compound; space group; system; method; result
LaYN2; P4/mmm; -; LAK; theoretical smallest direct gap 0.288 eV
tetragonal WMgSr2O6; -; -1% biaxial strain in the (001) plane; PBE; static dielectric constant 21.6